Simulation summary

rev-vdW-DF2 gives the reaction Mo((CH3)3CN)2(N(CH3)2)(NH)* + H* → Mo((CH3)3CN)2(NH)* + HN(CH3)2* on Mo/N-terminated β-Mo2N(001) (remark: the program warned about an electronic state; the saddle is only one stage's, and another may be higher; DFT didn't follow the whole path) a stretched Mo-N bond length in the TS geometry (bond breaking) of 2.44 angstrom, a N–H distance in the transition state, forming bond of 1.33 angstrom, a rigid-slab imaginary frequency at the first-order saddle point, given as a positive number of 1084 cm⁻¹, a transition-state net Bader charge of the adsorbate of -1.49 e and a ZPE correction to Ea,fwd of 0.05 eV.
rev-vdW-DF2 predicts that the reaction Mo(N(CH3)2)* → Mo* + N(CH3)2* on Mo(110) precovered with 10.7 O per nm² (1.12 nm² surface supercell) (remark: the layer has a lower arrangement that the search missed; the barrier may be too high, as the path starts above the reactants' lowest state; the layer rearranges into a higher form than its reference, and a lower one may exist) has a stretched Mo-N bond length in the TS geometry (bond breaking) of 2.53 angstrom, a rigid-slab imaginary frequency at the first-order saddle point, given as a positive number of 132 cm⁻¹, a transition-state net Bader charge of the adsorbate of 0.19 e and a ZPE correction to Ea,fwd of -0.01 eV.